Computed values

MgGa2Al2 [I4/mmm]; PET-OMat-S (machine-learned potential); bulk modulus B_0: 57 GPa
NaSnF2Cl (1 1 0) surface [P21/m], 10.0 Å thick film; HISS; computed E_gap: 5.08 eV
Cs2IrFCl5 [I4mm], (100) surface, 10.7 Å film; r2SCAN; nearest-neighbor distance averaged over all atoms: 2.501 Å; slab thickness d between the centres of the outermost atoms: 10.32 Å; smallest interatomic separation: 1.949 Å
huntite-type YbAl3B4O12, neutral B vacancy (site 2 of 2), 40 atoms per supercell, pure elements as reference; HSE06 (remark: doubtful: it includes the strain energy of another functional's geometry); defect formation energy: 11.11 eV
CsRbLiCdF6 [F-43m]; WC; DOS near E_F (about ±0.4 eV): 0.806 states/eV per atom
ScBiO3 (0 0 1) surface [P21/c], 11.3 Å thick film; PBEsol; E_vac − E_VBM: 5.48 eV
Ti3Zn3N [Fd-3m], S substituting for N, 1 in 4; PBEsol; substitution energy E_sub: 0.93 eV
cobalt pyrovanadate (0 1 0) surface [C2/m], 8.5 Å thick film; SevenNet-0 (machine-learned potential); specific surface energy: 0.48 J m-2
In6GaN7 [R-3], Hg substituting for In, site fraction 1/12; vdW-DF3-opt1 (remark: doubtful: it includes the strain energy of another functional's geometry); substitution energy E_sub: 2.77 eV
MoSi2-type OsAl2 (0 0 1) surface, 8.3 Å thick film; LDA; work function: 3.10 eV
MgAgSn [I4/mmm], neutral interstitial B, 30 atoms per supercell, pure elements as reference; PBEsol; defect formation energy: 2.38 eV
Hg2Zn4S3Se3 [P3m1], Bi substituting for Hg (site 2 of 2), site fraction 1/8; PBEsol; substitution energy E_sub: 1.20 eV
Au3In4 [I-43d], Hg substituting for Au, 1 in 12; PET-OMAD-S (machine-learned potential); substitution energy E_sub: 0.23 eV
Ni2GaS3 [Cc]; HSE06; DOS near E_F (about ±0.4 eV): 0.516 states/eV per atom
SmRhO3 [Pnma]; mBEEF; maximum site-projected spin moment: 5.048 Bohr magnetons
TaPt2S2Se4 [P3m1], neutral antisite Ta on the Pt sublattice (next to 3 S and 3 Se), simulation box of 36 atoms; r2SCAN+D3(BJ); avg. 1NN radial relaxation around the defect (+ outward, − inward): 0.072 Å; maximum atomic displacement in the host lattice: 0.102 Å
Hf2ZrSe6 [C2/m], sheet, 1 layer; HSE06@PBE; E_vac − E_VBM: 6.01 eV
Ta6Nb, slab model of the (100) surface, ~10 Å thick ({210} of the parent cubic lattice), outermost Ta replaced by Zr; PBEsol; work function: 3.65 eV
Y2FeC2 (0 0 1) surface [C2/m], 22.5 Å thick film; PBEsol; DOS near E_F (about ±0.2 eV): 0.652 states/eV per atom; spin polarization around the Fermi energy: 11.92 %; maximum site-projected spin moment: 0.618 Bohr magnetons
RhCoAl2 [Fm-3m], Ru substituting for Co, site fraction 1/8; r2SCAN+rVV10; DOS near E_F (about ±0.4 eV): 0.297 states/eV per atom
Ni2In3 [P-3m1], Ta substituting for In (6-fold site), site fraction 1/18; optB88-vdW (remark: doubtful: it includes the strain energy of another functional's geometry); substitution energy E_sub: 0.74 eV
half-Heusler NbCoGe; PBEsol (remark: without LO-TO splitting); highest-frequency Γ mode without LO–TO splitting: 283 1/cm
La8Si7Ge [Cm]; PBEsol; DOS near E_F (about ±0.4 eV): 0.815 states/eV per atom; ΔH_mix relative to LaGe (Cmcm) and LaSi (Cmcm): 2.353 meV per atom
LiCdInSe3 [Cm], Cl substituting for Se (next to 1 Cd, 2 In and 1 Li), 1 in 18; SevenNet-l3i5 (machine-learned potential); substitution energy E_sub: -0.38 eV